DFT results

ωB97M-V/SMD//B3LYP-D4 with no outer waters run on [MoO2F(OH)3]³⁻ trianion in the aqueous phase, distorted octahedral geometry, doublet spin state finished: molybdenum–fluorine Wiberg bond order (WBO) = 0.28, lowest molybdenum–oxido Wiberg bond order = 1.33, highest Mo–oxo Wiberg bond order = 1.51, min. Mo–O(hydroxo) Wiberg bond order (WBO) = 0.38, maximum molybdenum–hydroxide bond order (Wiberg) = 0.48
ωB97M-V/SMD//B3LYP-D4 with no outer waters run on aqueous [MoOF(OH)2(H2O)2], distorted octahedral, doublet finished: molybdenum–fluorine Wiberg bond order (WBO) = 0.52, Mo–oxo bond order (Wiberg) = 1.86, min. Mo–O(hydroxo) Wiberg bond order (WBO) = 0.73, maximum molybdenum–hydroxide bond order (Wiberg) = 0.77, lowest Mo–O(H2O) WBI = 0.16, largest Mo–O(water) Wiberg bond index = 0.27
ωB97M-V/SMD//B3LYP-D4 with no outer waters run on aqueous [MoF(OH)4(H2O)]⁻ ion, distorted octahedral, triplet finished: molybdenum–fluorine Wiberg bond order (WBO) = 0.43, min. Mo–O(hydroxo) Wiberg bond order (WBO) = 0.55, maximum molybdenum–hydroxide bond order (Wiberg) = 0.82, Mo–O(H2O) WBI = 0.21